Simulation summary

With ωB97M(2)//PBE0-D3(BJ), we obtain for the gas-phase reaction SnCl2 + H2O → SnCl(OH) + HCl (remark: not checked against measurements) a reaction enthalpy at 298 K of 47.7 kJ mol⁻¹.

Calculations on the reaction [C2H3O2]* + MoOCl4 → Cl* + [C2H3O2]MoOCl3 at a full inhibitor layer of acetic acid (bound by AcOH + OH* → C2H3O2* + H2O; 3.4 per nm²) on amorphous SiO2 with 4.1 OH per nm² (1.45 nm² cell) with r2SCAN+rVV10 (remark: an unconfirmed saddle; one patch of a glass that a learned potential made; the slab has a lower form) yield an atoms-in-molecules (AIM) charge of the reacting Si atom at the transition state of 3.27 e, an atoms-in-molecules (AIM) charge of the reacting O atom at the transition state of -1.25 e, an atoms-in-molecules (AIM) charge of the reacting Mo atom at the transition state of 2.47 e and an atoms-in-molecules (AIM) charge of the reacting Cl atom at the transition state of -0.64 e.

Calculations on the step along [-12-10] on the (10-10) surface of Ru [P63/mmc] (unreconstructed, terrace ending in a close pair of planes, one layer high, from the vicinal (30-31) surface with terraces 12.7 Å wide, lowest-energy edge termination in PBEsol, whose least coordinated atom is Ru with 8 neighbours) with r2SCAN+rVV10 on rescaled PBEsol geometries (remark: such dipoles came out smaller than the few measured ones) yield a step-induced dipole moment μ per edge repeat (μ > 0 lowers the work function) of -0.036 D.

Calculations on W adatom on Mo(2 ML)/W(110), pseudomorphic with transition-state theory on r2SCAN+rVV10 (remark: not checked against measurements; the added element's arrangement is assumed) yield a hopping rate per path in the easiest direction at 25 °C of 0.48 s⁻¹, a hopping rate per path in the easiest direction at 100 °C of 160 s⁻¹, a hopping rate per path in the easiest direction at 250 °C of 120000 s⁻¹ and a hopping rate per path in the easiest direction at 400 °C of 4.6e+06 s⁻¹.

Calculations on an In atom (bonded to 5 O at 2.04 to 2.18 Å) in amorphous oxide with a metal composition of In:Ga:Zn = 4:2:3 (pristine structure from quench run 1) with LAK on r2SCAN geometries (remark: such values missed their lab check, which had only other elements; a learned potential made the glass) yield a C_Q(¹¹⁵In) of 293 MHz.

Calculations on the dissociation step *CHCHC → *CHC + *CH on the (321) facet of Mo with rev-vdW-DF2 yield a C–C distance at the transition state (breaking bond) of 1.87 Å, a modulus of the imaginary harmonic frequency of the transition structure on a rigid slab of 386 cm⁻¹, a net QTAIM charge on the adsorbate in the transition state of -2.04 e and a change in forward activation energy on including zero-point energy of -0.11 eV.

Calculations on an O atom (bonded to 1 In, 1 Ga and 1 Zn at 1.83 to 2.10 Å) in amorphous In-Ga-Zn oxide (In:Ga:Zn = 3:1:2) (defect-free, quenched sample 1) with HSE06 on r2SCAN geometries (remark: such values missed their lab check; a learned potential made the glass) yield a ¹⁷O quadrupolar coupling constant C_Q of 5.77 MHz.

With r2SCAN, we obtain for an O atom (bonded to 2 Ga and 1 Zn; 3.54 Å from the defect) at interstitial H (charge +1; as a hydroxyl; nearest metals Ga at 2.5 Å, Zn at 2.6 Å, Zn at 2.6 Å, Zn at 2.7 Å and Zn at 2.7 Å) in amorphous oxide with a metal composition of In:Ga:Zn = 1:3:2 (remark: not checked against measurements; a learned potential made the glass; without the cell's charged background, about 0.2 eV higher per unit of positive charge; with the core hole its sign may differ) an initial-state O 1s core-level binding energy shift relative to the O average in the defect-free film of -0.12 eV and an initial-state chemical shift of the O 1s XPS binding energy from the same atom's defect-free value of 0.13 eV.

Calculations on an isolated slab with 3 metal-atom layers built from bulk antipolar Pbca HfO2 in the (210) orientation (indices in the a, b, c = 10.0, 5.2, 5.0 Å setting, adsorbate-free) with PBEsol on r2SCAN+rVV10 geometries (remark: not checked against measurements) yield a parent-crystal ΔE vs. bulk monoclinic (P21/c) of 42.3 meV per cation.

Calculations on the dissociation of InCl(OH2) into In(OH2) and Cl in the gas phase with CCSD(T)//ωB97X-D3(BJ) (remark: not checked against measurements) yield a ΔE_diss(0 K) of 4.59 eV.

Calculations on gaseous CS (name: carbon monosulfide) with ωB97M-V//ωB97X-D3(BJ) yield an IP_vert of 11.52 eV and a first adiabatic ionization energy of 11.46 eV.

Calculations on an isolated neutral F–Au atom pair (lowest state found, impact parameter b = 0, vs. E_cm) with scalar-relativistic ωB97M-V (remark: not checked against measurements) yield a distance of closest approach at 1000 eV of 0.511 Å and a distance of closest approach at 3000 eV of 0.3476 Å.

Calculations on the Σ59 (3 3 10)[1-10] symmetric tilt grain boundary in bcc Nb with RPBE (remark: the same calculation in r2SCAN missed its lab check; may depend on the cell's size) yield a grain boundary energy per unit area of 1.209 J/m^2.

With r2SCAN, we obtain for a Cu substitutional on O (Cu_{O}) in IrO2 [P42/mnm, No. 136] (remark: not checked against measurements; a structure wasn't relaxed in its final electronic state) a solution energy of Cu relative to bulk Cu and O2 of 4.86 eV.

With r2SCAN, we obtain for vacancy-compensated La-doped Pca2₁ Hf0.5Zr0.5O2, La on 6.25% of cation sites and vacancies on 1.56% of O sites ((111) layer under equibiaxial strain of +2%, one Hf15Zr15La2O63 special quasi-random cell, domain-wall-free switching through Pbcm with oxygen displaced across the cation layers) (remark: the same calculation in r2SCAN+rVV10 missed its lab check; real films switch at far lower fields) a forward intrinsic coercive field (maximum-slope estimate from the switching path) of 17.7 MV/cm and an intrinsic coercive field from the maximum slope of the switching path, backward of 16.5 MV/cm.

Calculations on AlH(CH3)F adsorbed on the (100) facet of RuAl with Al as the terminating layer with rev-vdW-DF2 yield a minimum Al-Al bond length between adsorbate and surface of 2.59 Å, a shortest adsorbate-to-substrate Al–Ru bond distance of 2.61 Å, a shortest adsorbate-to-substrate F–Al bond distance of 1.88 Å, a shortest adsorbate-to-substrate H–Al bond distance of 1.76 Å, an internal Al-C bond length of the adsorbate of 1.97 Å and an internal C-H bond length of the adsorbate of 1.10 Å.